Simulation summary

| crystal | space group | system | theory | result |
|---|---|---|---|---|
| Rh2Cu3Ni3 | Pmmm | (1+1) SL | DFT (PBEsol) | average distance between Cu and its 12 nearest neighbours 2.544 Å |
| HfZrCuAgSn4 | Pm | (2+2) SL | r2SCAN meta-GGA | average distance between Cu and its 12 nearest neighbours 2.950 Å; average distance between Ag and its 12 nearest neighbours 2.986 Å |